Simulation summary

Calculations on InAlAsSb (100) (space group Pmn2$_1$) (film thickness 15.1 Å) with SG4 (remark: doubtful: it includes the strain energy of another functional's geometry) yield a surface energy per unit area of 0.49 J/m^2. With WC, we obtain for the (110) surface of VNi (space group P4/nmm) (10.4 Å film) (remark: doubtful: it includes the strain energy of another functional's geometry) a surface energy per unit area of 2.74 J/m^2. Calculations on the (100) surface of CaTaIr (space group P4/nmm) (11.1 Å film) with r²SCAN yield a surface energy per unit area of 1.67 J/m^2. Calculations on Si$_3$C$_2$Ge (110) (space group Pmn2$_1$) (film thickness 8.9 Å) with r²SCAN yield a surface energy per unit area of 1.77 J/m^2. Calculations on intermetallic CaMgPd (010) (space group Pnma) (film thickness 8.6 Å) with r²SCAN yield a surface energy per unit area of 0.93 J/m^2. With SG4, we obtain for the (010) surface of magnesium zinc sulfide (MgZn$_3$S$_4$) (space group Cm) (film thickness 9.6 Å) (remark: doubtful: it includes the strain energy of another functional's geometry) a surface energy per unit area of 0.44 J/m^2. Calculations on intermetallic CeAl (110) (space group Cmcm) (film thickness 8.6 Å) with BEEF-vdW (remark: doubtful: it includes the strain energy of another functional's geometry) yield a surface energy per unit area of 1.18 J/m^2. With HSE, we obtain for intermetallic FeNiZn$_2$ (110) (space group P4/mmm) (film thickness 3.7 Å) (remark: doubtful: it includes the strain energy of another functional's geometry) a surface energy per unit area of 1.54 J/m^2. With SevenNet-0 (machine-learned potential), we obtain for MgZnSSe (10-10) (space group P6$_3$mc) (film thickness 10.4 Å) a surface energy per unit area of 0.53 J/m^2. With r2SCAN+SOC, we obtain for the (100) surface of tungsten tin fluoride (WSnF$_5$) (space group C2/c) (film thickness 8.4 Å) a surface energy per unit area of -0.13 J/m^2. Calculations on the (100) surface of TiRhPtZn (space group I-4m2) (8.0 Å film) with PET-OMat-S (machine-learned potential) yield a surface energy per unit area of 1.98 J/m^2. With r2SCAN+SOC, we obtain for the (110) surface of ScTi4Ir5 (space group P4/mmm) (8.3 Å film) (remark: doubtful: it includes the strain energy of another functional's geometry) a surface energy per unit area of 2.23 J/m^2. Calculations on the (11-20) surface of SrCu3 (space group R-3m) (8.3 Å film) with MACE-MPA-0 (machine-learned potential) yield a surface energy per unit area of 0.83 J/m^2. With r2SCAN+SOC, we obtain for intermetallic MgSc$_2$Hf (110) (space group P4/mmm) (film thickness 11.3 Å) (remark: doubtful: it includes the strain energy of another functional's geometry) a surface energy per unit area of 1.33 J/m^2. With MACE-MPA-0 (machine-learned potential), we obtain for the (100) surface of thallium iron sulfide (TlFeS$_2$) (space group C2/m) (film thickness 10.1 Å) (remark: not the ground state) a surface energy per unit area of 0.09 J/m^2. Calculations on the (100) surface of SrBe2PAs (space group I4mm) (5.6 Å film) with GGA-PBEsol (remark: doubtful: the cells may differ in a second way, such as a distortion that only some of them made, so their differences needn't come from the stated change) yield a surface energy per unit area of 1.12 J/m^2.